Simulation summary

We ran r²SCAN on Fe₅CoGe₆ (P2/m) (remark: doubtful) and found that its cell parameter a is 5.022 Å, its b-axis length is 4.038 Å and its c is 8.469 Å.